compound, symmetry, system, method, remark, result
glassy InGaZnO4, -, "Ga atom (with a share of the trapped electrons; neighbours O at 1.86, 1.89 and 1.91 Å; nearest metal Ga at 2.71 Å; 1.53 Å from the defect) at an O vacancy (charge 0; the missing O was bonded to 1 In, 2 Ga and 1 Zn; nearest metals Ga at 1.5 Å, Ga at 1.7 Å, Zn at 2.2 Å, In at 2.4 Å and Ga at 3.5 Å)", r2SCAN ΔSCF, not checked against measurements; a learned potential made the glass, Ga 2p BE shift vs. mean Ga BE of the defect-free film -0.51 eV
monoclinic HfO2, P21/c, "As on Hf's site, charge 0, spin 1/2, about C1 symmetry, nucleus: As with 3 O at 1.79 to 1.81 Å, part of the defect and with the most spin", DD-PBE0 on HSE06 geometries, this charge is never the stable one, quadrupole coupling constant e²qQ/h of ⁷⁵As -82.7 MHz; site spin magnetisation (Voronoi-cell integration) 0.337 electrons
H-passivated Si(100)-2×1 with each dimer atom bonded to one H, -, "inhibitor layer of acetic acid (bound by AcOH + H* → C2H3O2* + H2), 1.18 nm² cell", HSE06-D3(BJ)//r2SCAN+rVV10, r2SCAN+rVV10 missed its lab check on layers' densities and losses; this layer may not form, "saturation uptake per unit area, until sites run out or further molecules gain over 0.5 eV less than the first 6.8 molecules per nm²"
adsorbate-free Co(0001), -, "Cl atom (bonded to 3 Co of the surface) of reacted AlMe2Cl (split into CH3Al (on Co), CH3 (on Co) and Cl (on Co)), coverage 1.19 per nm²", RPBE ΔSCF on r2SCAN+rVV10 geometries, not checked against measurements; other products may be lower, "core-level Cl 2p3/2 binding-energy shift (relative to Cl bonded to Al in gaseous AlMe2Cl, after adding the adsorbate-free surface's work function) -1.76 eV"
TiP-type HfAs, P63/mmc, r2SCAN structure, HSE06 + Boltzmann transport with a constant mean free path, not checked against measurements, "orbital contribution to the transverse MR ratio (3-axis avg., B·λ = 100 T·nm) 4.9 %; orbital contribution to the transverse MR ratio (3-axis avg., B·λ = 1000 T·nm) 130 %; orbital LMR at B × MFP = 100 T nm (mean of three axes) 2.8 %; orbital LMR at B × MFP = 1000 T nm (mean of three axes) 41 %"
gas-phase dissociation Ti(NHMe)4 → Ti(NHMe)3 + NHMe, -, -, PBE0-D3(BJ)//ωB97X-D3(BJ), not checked against measurements, bond dissociation energy at 0 K 3.35 eV
alpha-aluminium, -, "N_{i} defect, in the lowest form on its migration path", RPBE, the same calculation in PBEsol missed its lab check, V_rel 10.8 Å^3
dissociation of adsorbed CH3O into adsorbed CH3 and O on the Ni/Si-terminated NiSi(111) surface, -, -, r2SCAN+rVV10//rev-vdW-DF2, the same calculation in rev-vdW-DF2 missed its lab check, Ea from the adsorbed reactant 1.56 eV